Within r2SCAN+U, Bi2Cr3O8 (P6_3mc) is found to have a site moments (Cr) of 2.25 μB. Within r2SCAN+U, Zn2CoTa2O8 (C2/c) is found to have a site moments (Co) of 2.63 μB. NbVO4 (I4_1md) was studied in r2SCAN+U, where its site moments (Nb) equals 0.04 μB and its site moments (V) equals 1.52 μB. Eu6AsO12 (R-3) was studied in DFT (r2SCAN), where its site moments (Eu) equals 5.88 μB. Fe2PdPt (Cmmm) was studied in DFT (r2SCAN), where its site moments (Fe) equals 3.28 μB, its site moments (Pd) equals 0.38 μB and its site moments (Pt) equals 0.42 μB. Within DFT (r2SCAN), CrNi14Si (P4/mmm) is found to have a site moments (Cr) of -2.58 μB. Within r2SCAN+rVV10, KBaCrS4 (P21/m) is found to have a site moments (Cr) of 1.06 μB. Within r2SCAN+rVV10, Cs2PuI5Cl (I4mm) is found to have a site moments (Pu) of 4.12 μB and a site moments (Cl) of -0.04 μB. Within DFT (r2SCAN), TiFe14Ge (Cmmm) is found to have a site moments (Ti) of -1.01 μB and a site moments (Ge) of -0.08 μB. Within DFT (r2SCAN), ScHfCo2 (P4/mmm) is found to have a site moments (Sc) of -0.29 μB, a site moments (Hf) of -0.27 μB and a site moments (Co) of 1.24 μB. Within DFT (r2SCAN), Tl2MgRh3F12 (R-3m) is found to have a site moments (Rh) of 0.25 μB. Within DFT (r2SCAN), CoB (I41/amd) is found to have a site moments (Co) of 0.34 μB.